First-principles data

cubic CTi [Fm3̄m, #225], on the lattice of ZrC / DFT (PBEsol) / density of states within about 0.2 eV of the Fermi level: 0.186 states/eV per atom / mean Fermi velocity: 5.167 10⁵ m/s / Drude plasma energy (mean over directions): 3.230 eV / resistivity times mean free path, ρλ (mean over directions): 25.97 10⁻¹⁶ Ω m²